Computed values

[PBE+D3(BJ)] SnSSe in P6_3mc, no. 186: lattice parameter a = 3.751 angstrom, c-axis lattice parameter = 11.91 angstrom, ρ = 5.260 g/cc, mean NN distance = 2.644 angstrom, average spacing between adjacent layers = 5.953 angstrom